crystal  space group  theory  remark  formation energy [eV per atom]
Ba2Ag2CS  P-6m2  DFT-PBE  doubtful: it includes the strain energy of another functional's geometry  -0.07